Simulation summary

Formula  Space group  System  Method  Remark  Result  measured
Zr₄CN₃  Pm3̄m  -  r²SCAN  -  ΔHf -1.74 eV per atom  -
Zn₃Fe  Pmmn  -  r²SCAN  -  volume per atom 13.3 Å³ per atom  -
Si2TeS3  P21  -  r2SCAN+rVV10  -  K0 16 GPa  -
stannite GaZn₂CuSe₄  I4̄2m  -  r²SCAN  -  calculated band gap 1.04 eV  -
PtNi₂Mn  P4/mmm  -  r²SCAN  -  maximum local moment m_max 3.73 Bohr magnetons; magnetization 1.26 T; absolute spin polarisation at the Fermi level 16 %; energy of the lowest non-ferromagnetic order relative to the ferromagnetic state 74 meV per magnetic atom  -
NaAlSn5  Cmc21  -  r2SCAN+rVV10  -  K0 39 GPa  -
NbTiDyCaO₄N₂  P2₁  -  MS2  -  mass density 6.14 g/cm3  -
Rb₆Si₈O₁₉  C2  -  HSE06  -  calculated band gap 5.31 eV  -
PbBa₂SbO₆  R3̄  (101̄1) face  r²SCAN  -  E_surf 0.50 J m-2  -
MgPo  R3̄m  start: r²SCAN, carriers: electrons  G₀W₀@r2SCAN, with spin-orbit coupling where it matters, averaged at 300 K, over all directions  -  mean G₀W₀ electron effective mass 0.05 m0  -
Ga2SbP  I-42d  -  r²SCAN  -  κ_lat along the a axis at room temperature from the phonon Boltzmann equation in r2SCAN 28.51 W/mK; r2SCAN lattice thermal conductivity κL in the b direction at room temperature from the phonon Boltzmann equation 28.51 W/mK; c-axis lattice thermal conductivity at room temperature from the Boltzmann transport equation with r2SCAN 25.44 W/mK; mean free path above which phonons carry half of the heat at room temperature (Boltzmann transport, r²SCAN) 293.0 nm; κL (avg., isotopically pure, 300 K, r2SCAN-BTE) 28.59 W/mK; r2SCAN BTE 4ph share of heat-carrying phonon scattering at room temperature 13.5 %  -
Lu₂PtB₃C₃Bi  R3  -  r²SCAN  -  net magnetic moment μ 0.00 μ_B/atom  -
Li3Nb4Ru3RhGe4  P-43m  -  HSE06  -  volume per atom 14.6 Å³ per atom  -
NbTi₂C₃  P3̄m1  -  r²SCAN  -  net magnetic moment μ 0.00 μ_B/atom  -
Sn₃InAs  Cc  -  HSE06  -  calculated band gap 0.00 eV  -
monoclinic V₂MnO₆  -  -  PBEsol+U  -  clamped-ion dielectric permittivity ε(∞) 6.54; min. optical phonon freq. (Γ point) 126 1/cm; frequency of the highest optical mode at the Γ point (LO–TO splitting included) 922 1/cm; lowest IR-active phonon frequency 126 1/cm; static birefringence Δn(0) 2.00  -
PtIr₄OsTa₃Y₃Sb₆  P6̄2m  -  Meep, on r2SCAN  -  wire grid polarizer contrast ratio at 365 nm 42.1 dB; wire-grid polarizer transmittance at 365 nm 62 %  -
AlCu₃Te₄  Pmn2₁  -  r²SCAN  -  square root of the Fermi-surface average of v_F² 3.81 10⁵ m/s; plasma frequency along the a axis 3.02 eV; b-axis plasma energy ħω_p 2.68 eV; plasma energy along the c direction 3.08 eV  -
ZnCd₂Se₂S  Cmc2₁  -  r2SCAN+rVV10  -  G 19 GPa; E-modulus 52 GPa  -
Ag2InGaTe4  I-4  (100) surface  r²SCAN  perhaps lowered by a distortion  E_surf 0.50 J m-2  -
CsGeBi  C222₁  (111) face  r²SCAN  -  E_surf 0.17 J m-2  -
TlAuTe  Pbca  (100) surface  r²SCAN  -  E_surf 0.09 J m-2  -
Rb4ZnGa12Sb4P6  I-43m  temperature: 600, bands: hse06, carriers: electrons, doping: 19  r2SCAN's bands fitted to HSE06's (with spin-orbit coupling)  -  E_CBM − E_VBM of the bands used (HSE06+SOC) 1.39 eV  -
Tl2SeS  P4/mbm  -  r2SCAN+rVV10  -  net magnetic moment μ 0.00 μ_B/atom  -
Al₂MgO₄  Imma  -  r2SCANh  -  calculated band gap 6.64 eV  -
Mn2Fe3Co4  I4/mmm  -  r²SCAN  -  ΔHf -0.21 eV per atom  -
SnMgAg₂S₄  I4̄  -  r2SCAN+rVV10  -  ΔHf -0.65 eV per atom  -
ordered CdTe₀.₈S₀.₂  R3m  (112̄0) face  r2SCAN+rVV10  -  ionization potential 5.61 eV  -
chalcopyrite BeSiN₂  -  temperature: 300, grain: 20  Boltzmann equation in r2SCAN  -  average lattice thermal conductivity at room temperature from the Boltzmann transport equation with r2SCAN 179.07 W/mK; smallest principal value of the lattice thermal conductivity tensor at room temperature from the Boltzmann transport equation with r²SCAN 166.28 W/mK; lattice thermal conductivity anisotropy ratio κ_max/κ_min at room temperature (BTE, r2SCAN) 1.23; ⟨Γ/ω⟩ (phonon BTE, r2SCAN, 300 K) 0.15 %; off-diagonal share of the lattice thermal conductivity at room temperature from r2SCAN Boltzmann transport 0.35 %; average lattice thermal conductivity at room temperature for a grain size of 20 nm (r2SCAN) 26.5 W/mK  -
TaAuAgCsTe₄  Ama2  -  r²SCAN  -  K0 16 GPa  -
CoReTb  Cmcm  -  r²SCAN  4f moments left out  net magnetic moment μ 0.00 μ_B/atom  -
phenacite (Be₂SiO₄)  -  -  r2SCAN, Reuss's bound at 300 K  -  r2SCAN Reuss-averaged bulk modulus at room temperature 183.2 GPa  bulk modulus = 201 GPa (phenakite, single crystal, isothermal, single-crystal XRD compression)